Simulation summary

hydroxylated m-HfO$_2$ ($\bar{1}$11) with 2.3/nm² terminal OH and 2.3/nm² bridging OH, subsequently modified by replacing OH with Br (0.8/nm²), recoil ejection of Hf from the surface, kick along the outward normal to the Hf atom, which has 6 Hf-O and 1 Hf-Br bonds to the surface and lies 2.12 Å below the highest atom, 1.31 nm² cell at 0 K, one trajectory after a recoil of 22.12 eV, the departing fragment being the kicked atoms with any ligands that hung on them, less any that have broken away / r2SCAN molecular dynamics / backward pull on the departing fragment at 147.75 fs: -0.48 eV/Å / backward pull on the departing fragment at 203.33 fs: 0.49 eV/Å / backward pull on the departing fragment at 245.93 fs: 1.11 eV/Å
β-Si$_3$N$_4$(0001) with 6.0 NH and 6.0 Si-H per nm², etch step (*N)2(*NH)SiH + HF(g) + NH3(g) → (*N)(*NH)SiHF + *NH + NH3(g) (HF breaking the Si-N back bond (to *N), with NH3 as the proton's relay), 1.50 nm² cell / r2SCAN+rVV10 (remark: this method missed its lab check on barriers) / energy barrier from the adsorbed reactants to the transition state: 1.08 eV / saddle-point energy relative to the separated-reactant asymptote: -0.11 eV / E$_a$,rev (from adsorbed products): 0.31 eV
reaction AlH3(N(CH3)3)* → AlH3* + N(CH3)3* on Al/Ni-terminated NiAl(110) precovered with 3.0 (EtCp) per nm², 1.64 nm² cell / optB88-vdW//rev-vdW-DF2 (remark: the same calculation in rev-vdW-DF2 missed its lab check on clean surfaces' barriers; the layer rearranges into a higher form than its reference, and a lower one may exist; any barrier to entering the layer is left out; only an estimate, as no saddle converged) / E$_{TS}$ relative to the gas-phase reactant: -0.41 eV
gaseous InMe2(dmp), name: (3-dimethylaminopropyl)dimethylindium (DADI) / G0W0@ωB97X-D3(BJ)//ωB97X-D3(BJ) (remark: not checked against measurements) / electron binding energy of occupied level 8, numbered downward from the highest with degenerate levels taken together: 13.2 eV / electron binding energy of occupied level 9, numbered downward from the highest with degenerate levels taken together: 13.8 eV / electron binding energy of occupied level 10, numbered downward from the highest with degenerate levels taken together: 14.6 eV / electron binding energy of occupied level 11, numbered downward from the highest with degenerate levels taken together: 15.1 eV / electron binding energy of occupied level 12, numbered downward from the highest with degenerate levels taken together: 16.0 eV / electron binding energy of occupied level 13, numbered downward from the highest with degenerate levels taken together: 16.9 eV
amorphous indium zinc oxide with an atomic In:Zn ratio of 1:5, H atom (neighbours Zn at 1.57 Å (which has 3 O), Zn at 1.74 Å (3 O); nearest O at 2.41 and 2.48 Å) at an O vacancy with one H 2.0 Å away (charge 0; as H on metal; the missing O was bonded to 4 Zn; the metals nearest to the vacant site are Zn at 1.9 Å, Zn at 1.9 Å, Zn at 2.3 Å, Zn at 2.4 Å and Zn at 3.4 Å) / r2SCAN (remark: a learned potential made the glass; it may ionize in a larger cell; this form is never the stable one in HSE06) / N$_s$↑ − N$_s$↓ in the atom's PAW sphere: 0.013 electrons
the second transition state in the aqueous cleavage of the Ga-N bond of Ga(OH)F(H2O)-NHGa(OH)2(H2O) (a cluster model of GaN) by HF with H3O⁺, 3 further explicit waters, etchant at 1 mol/L, its parts already together, a path on which the metal first binds the new group; at this point: Ga-N breaks and H transfer / B3LYP-D4/C-PCM / Ga-N bond distance (bond to the leaving group): 2.837 angstrom / magnitude of the imaginary wavenumber: 186 1/cm
freestanding (011)-oriented Hf$_{0.5}$Zr$_{0.5}$O$_2$ thin film 8 cation layers thick, cut from the ferroelectric orthorhombic Pca2_1 phase, polar axis c, Hf and Zr in alternate planes, with 1 × (F⁻ added on the positive face and H⁺ added on the negative face) per 37 Å² cell / LDA on r2SCAN+rVV10 geometries (remark: not checked against measurements; the bare film is only metastable) / energy of reaction of the pristine film with HF, per charge pair formed on its faces (negative if exothermic): -3.482 eV
clean 2×1-reconstructed Si(001) surface, band of the twist of SiH2 bonded to Cl and Ge (one mode per cell) at the reacting site after the step SiH3Cl(g) → SiH2Cl* + H* (at neighbouring atoms of two dimers in one row (bare Si and bare Ge)), 2.4 nm² cell / PBEsol (remark: not checked against measurements; the product may have lower forms) / IR intensity per cell from the dynamic dipole normal to the surface: 0.0 km/mol
tetragonal rutile SnO$_2$, Ni substitutional on Sn, charge -1, spin 3/2, about D2h symmetry, nucleus: O with 3 Sn at 2.06 to 2.07 Å, 4.65 Å from the atom with the most spin, mean of 2 alike / HSE06 (remark: the ground state is unsure) / p-orbital spin population in the atom's PAW sphere: 0.007 electrons
gaseous SiCl2(OSiH3), name: dichloro(siloxo)silicon / G0W0@ωB97X-D3(BJ)//ωB97X-D3(BJ) (remark: not checked against measurements) / electron binding energy of occupied level 13, numbered downward from the highest with degenerate levels taken together: 17.3 eV / electron binding energy of occupied level 14, numbered downward from the highest with degenerate levels taken together: 19.8 eV / electron binding energy of occupied level 15, numbered downward from the highest with degenerate levels taken together: 25.4 eV / electron binding energy of occupied level 16, numbered downward from the highest with degenerate levels taken together: 26.0 eV / electron binding energy of occupied level 17, numbered downward from the highest with degenerate levels taken together: 31.6 eV
amorphous In-Ga oxide (In:Ga = 1:1), In atom (bonded to 5 O at 2.03 to 2.32 Å) (the higher in coupling of 2 such), defect-free, quenched sample 7 / r2SCAN with semicore states (remark: such values missed their lab check, which had only other elements; a learned potential made the glass) / ¹¹⁵In NQCC (C_Q): 181 MHz
a-InGaZnO (In:Ga:Zn = 1:4:1), Ga atom (bonded to 5 O; 4.00 Å from the defect) at an O vacancy (charge 0; the missing O was bonded to 1 In and 2 Ga; nearest metals Ga at 1.8 Å, In at 1.8 Å, Ga at 2.6 Å, Ga at 3.3 Å and Ga at 3.3 Å) / LAK on r2SCAN geometries (remark: such values missed their lab check; a learned potential made the glass) / ⁷¹Ga quadrupolar coupling constant C_Q: 12.6 MHz
amorphous Ga-Zn oxide (Ga:Zn = 1:1), O atom (neighbours Ga at 1.92 Å (which has 4 O), Ga at 1.94 Å (4 O), Ga at 2.02 Å (4 O), Zn at 2.05 Å (4 O); 3.96 Å from the defect) at an O vacancy (charge +2; the missing O was bonded to 2 Ga and 1 Zn; nearest metals Ga at 2.0 Å, Ga at 2.1 Å, Zn at 2.5 Å, Ga at 3.3 Å and Ga at 3.4 Å) / LAK ΔSCF on r2SCAN geometries (remark: not checked against measurements; a learned potential made the glass; without the cell's charged background, about 0.2 eV higher per unit of positive charge) / ΔE$_B$(O 1s) with respect to the pristine-film O average: 1.00 eV
bare (111)-oriented silver surface, ordered monolayer of the phosphonic acid C11H25O3P (R-PO(OH)2 → RPO3H* + ½ H2, R = undecyl), 4.63 molecules per nm², 1 per cell / r2SCAN+rVV10 on rev-vdW-DF2 geometries (remark: not checked against measurements) / energy change per molecule on reaction of the gas with the uncoated surface (negative if energy is released): -2.21 eV / substrate work function before coating: 4.53 eV
interstitial O defect in the near-interface region of an amorphous HfO$_2$/monolayer WSe$_2$ stack, 0.2 Å into the monolayer WSe2 from interface 1, bonded to 1 Hf + 1 Se at charge 0, bonded to 3 Hf at charge -2 / HISS (remark: one site in one model; one charge is only metastable; the defect moves or rebonds away from this site; not converged with the cell's size; its depth differs with its charge; the same calculation in HSE06 missed its lab check) / Fermi level at the 0/-2 charge-state crossover, relative to the monolayer WSe$_2$ VBM: -0.03 eV / Fermi level at the -1/-2 charge-state crossover, relative to the monolayer WSe$_2$ VBM: -1.33 eV
bixbyite In$_2$O$_3$ (No. 206), Os substitutional on In, charge +3, spin 1, on the In site with 6 O at a mean 2.19 Å, about C2 symmetry, nucleus: Os with 6 O at 1.85 to 2.08 Å, part of the defect and with the most spin / PBEsol on HSE06 geometries / integrated spin magnetization in the atom's Voronoi volume: 1.128 electrons
amorphous gallium zinc oxide with an atomic Ga:Zn ratio of 1:2, Zn atom (bonded to 4 O; 2.93 Å from the defect) at interstitial H (charge +1; as a hydroxyl; nearest metals Zn at 2.2 Å, Ga at 2.5 Å, Zn at 2.5 Å, Zn at 2.9 Å and Ga at 3.0 Å) / LAK on r2SCAN geometries (remark: such values missed their lab check; a learned potential made the glass; the sign means little, as η is near 1) / C_Q(⁶⁷Zn): -24.2 MHz
the aqueous cleavage of the Si-O bond of Si(OH)3-OGe(OH)3 (a cluster model of SiGe's oxide) by H2PO4⁻, 3 further explicit waters, etchant at 1 mol/L, associative path / PBE0-D3(BJ)/SMD//B3LYP-D4 (remark: this method missed its lab check; the change with temperature is unreliable) / decadic logarithm of the Eyring–Polanyi rate per bond in s⁻¹ at 80 °C with etchant at 1 mol dm⁻³: 2.9 / decadic logarithm of the Eyring–Polanyi rate per bond in s⁻¹ at 160 °C with etchant at 1 mol dm⁻³: 3.1
GaAs (001) (beta2(2x4) reconstruction, otherwise clean), reaction AsHC(CH3)3* → AsH* + H* + CH2C(CH3)2(g) (β-hydride elimination; the group's β H atom goes to a surface Ga atom that is two bonds from its site) at a threefold atom at the trench's edge and the dimer atom that it bears (Ga-AsHC(CH3)3 and As-H), 2.55 nm² cell / r2SCAN+rVV10 (remark: not checked against measurements; the reference surface relaxed to a lower form) / reaction energy to the separated products: 2.07 eV / reaction energy ΔE before by-product desorption, products adsorbed: 1.56 eV / E$_{des}$ of the gaseous product: 0.51 eV
clean GaN(10-10), reaction PH3(g) → PH2* + H* (dissociative adsorption; PH2 goes to the Ga atom and H to the N atom) at two top atoms that face each other across a trough (bare Ga and bare N), 1.32 nm² cell / transition-state theory on ωB97M-V//r2SCAN+rVV10 (remark: r2SCAN+rVV10 missed its lab check on barriers) / log10 of the rate coefficient in s⁻¹ for crossing the barrier out of the adsorbed state at 700 °C: 11.3 / log10 of the rate coefficient in s⁻¹ for crossing the barrier out of the adsorbed state at 900 °C: 11.6 / log10 of the rate coefficient in s⁻¹ for crossing the barrier out of the adsorbed state at 1100 °C: 11.8
adsorbed copper cluster of 6 atoms on clean IrO$_2$(110), lowest form found, unreacted with the surface / RPBE (remark: the same calculation in r2SCAN+rVV10 missed its lab check; may include a change of the surface itself; the thin slab distorts) / cluster binding energy per atom vs. separated adatoms on the surface (positive = bound): 0.35 eV / reaction energy for cluster(N) → cluster(N−1) + isolated adatom, all adsorbed: 0.15 eV
InGaZnO$_4$ (No. 10), F–Li defect pair (F$_\text{O}$–Li$_\text{Zn}$), with its cations ordered, on the O site with 3 In + 1 Zn neighbours at a mean 2.12 Å, net spin 1 μB at charge +1 and 0 μB at charge 0, in a metastable form at charge +1 / HSE06 + one-dimensional multiphonon theory (remark: from an extrapolated curve; such values missed their lab check badly, and real capture can be far faster) / hole-capture cross section of the 0 charge state at 300 K, direct multiphonon process: 6e-17 cm² / hole-capture cross section of the 0 charge state at 150 K, direct multiphonon process: 5.1e-18 cm² / hole-capture cross section of the 0 charge state at 450 K, direct multiphonon process: 1.9e-16 cm² / hole trapping coefficient at 300 K via direct multiphonon emission, trap charge state 0 prior to capture: 4.9e-10 cm³/s / local Arrhenius activation energy of the cross-section for capturing a hole at charge 0, near 300 K: 0.08 eV
α-AlF$_3$(11$\bar{2}$0), reaction Al* + F* + C2H6(g) → Al(C2H5)* + HF(g) at a top Al atom (originally bonded to 5 F), 1.39 nm² cell / r2SCAN+rVV10 (remark: not checked against measurements) / reaction energy ΔE for taking up the ligand: 1.88 eV
SiH$_2$I$_2$* dissociation into SiHI$_2$* and H* on the Si-terminated (112) surface of tetragonal WSi$_2$ with 5.6 preadsorbed I atoms per nm², 1.24 nm² cell / harmonic transition-state theory on optB88-vdW//rev-vdW-DF2 (remark: the same calculation in rev-vdW-DF2 missed its lab check on clean surfaces' barriers; the surface itself rearranges; the layer has a lower arrangement that the search missed; the barrier may be too high, as the path starts above the reactants' lowest state; the layer rearranges into a higher form than its reference, and a lower one may exist; may include a further rebuilding of the surface; a lower path, on which other bonds change too, may exist) / log10 of the forward rate coefficient in s⁻¹ at 200 °C: -12.7 / log10 of the forward rate coefficient in s⁻¹ at 300 °C: -8.3 / log10 of the forward rate coefficient in s⁻¹ at 400 °C: -5.2
reaction Rh(C2H4)2(acac)* + O* → Rh(CH3C(O)CHC(CH2)O)(C2H4)2* + OH* on Rh(211) precovered with 7.9 O per nm², 1.78 nm² cell, acac: acetylacetonate / rev-vdW-DF2 (remark: this method missed its lab check on clean surfaces' barriers; the barrier may be too high, as the path starts above the reactants' lowest state; it binds differently on the clean surface; the clean surface's cell may differ in width) / change in transition-state energy from the clean surface, with both energies relative to the gas: 2.52 eV
cubic diamond (C), Mg–H defect pair (Mg$_\text{C}$–H$_\text{i}$), charge 0, Cs symmetry, local vibrational mode: the 2nd highest of 2, a bend or wag of H across its bond to C / r2SCAN (remark: may depend on the cell's size and k-points) / harmonic wavenumber shift on replacing ¹²C with ¹³C at a neighboring site 1.04 Å from the defect H atom: -14.6 1/cm
initially bare tetragonal SrTiO3(001), TiO2-ended, after adsorbing 5.0 HF per nm², reaction HF(g) → HF(surface, split or whole), 1.21 nm² cell / HSE06//r2SCAN+rVV10 (remark: not checked against measurements; a rebuilt layer, which a real surface needn't reach) / mean energy of reaction for building up this coverage from zero: -1.79 eV / interval-averaged reaction energy (coverage from 2.5/nm² to the current coverage): -1.76 eV
a-InGaZnO (In:Ga:Zn = 1:2:1), Ga atom (bonded to 4 O; 3.97 Å from the defect) at an O vacancy holding one H (charge +1; as H on metal; the missing O was bonded to 1 In and 2 Ga; nearest metals Ga at 1.9 Å, In at 2.1 Å, Ga at 2.4 Å, Zn at 2.8 Å and In at 3.6 Å) / r2SCAN (remark: not checked against measurements; a learned potential made the glass; without the cell's charged background, about 0.2 eV higher per unit of positive charge; with the core hole its sign may differ) / initial-state ΔBE(Ga 1s) vs. the Ga mean in the defect-free film: -0.08 eV / Ga 1s BE shift (initial state only, same atom, defective minus pristine): 0.08 eV
the aqueous oxidation of the Si-Si bond of SiH2-Si on an edge of a ten-atom cage cut from silicon and capped with H, as on a (100) face (a cluster model of silicon) by H2O2 with HCl, 3 further explicit waters, etchant at 1 mol/L, its parts already together, one-step oxidation / PBE0-D3(BJ)/SMD//B3LYP-D4 (remark: this method missed its lab check; the change with temperature is unreliable) / log10 of the pseudo-first-order Eyring rate constant per bond in s⁻¹ at 80 °C and 1 mol/L preassociated etchant: -7.5
SiO$_2$/Si$_{0.75}$Ge$_{0.25}$(110) stack with the Si$_{0.75}$Ge$_{0.25}$ coherently strained to silicon, Si atom (bonded to 4 O at 1.58 to 1.76 Å; 2.4 Å from the defect's centre; 6.0 Å into the amorphous SiO2 from the other interface) at interstitial H (charge +1; 4.9 Å into the amorphous SiO2 from the interface) in a stack / HSE06 ΔSCF (remark: atoms' shifts narrowly missed their lab check; one small model of the interface; the frozen core made Si's shifts 12% too large in test molecules; includes this model's interface dipole) / E$_B$(Si 2p) − ⟨E$_B$⟩(Si 2p inside defect-free Si$_{0.75}$Ge$_{0.25}$): 5.73 eV
reactant complex (RC) of MoOF4 + (CH3)2NNH2 → MoO(CH3N(CH3)NH)F3 + HF, a gas-phase protolysis, multiplicity: singlet / r2SCAN-D4//ωB97X-D3(BJ) (remark: not checked against measurements) / ΔH(298 K) relative to separated reactants: -94.7 kJ mol⁻¹
aqueous [Mn(C2H6O7P2)(H2O)4]⁺, octahedral, quintet, ligand bound by 2 phosphoryl O, protonated at alcohol O and phosphoryl O ×2; ligand, in any protonation state: 1-hydroxyethane-1,1-diphosphonate / B3LYP-D4/C-PCM with no outer waters / minimum Mn–O_phosphoryl distance: 1.865 angstrom / longest Mn–O(phosphoryl) distance: 1.874 angstrom / shortest Mn–O$_w$ bond distance: 2.006 angstrom / maximum Mn–O(water) bond length: 2.227 angstrom